DFT results

Br4ClIZr2 (Amm2, No. 38) by HSE06+D3(BJ) (remark: doubtful: the cells may differ in a second way, such as a distortion that only some of them made, so their differences needn't come from the stated change) => calculated band gap 1.01 eV